First-principles data

Q: What does PET-OMAD-S (machine-learned potential) give for Pb3Zn4Se7 (space group Cm)?
A: The ΔEf is -0.47 eV per atom.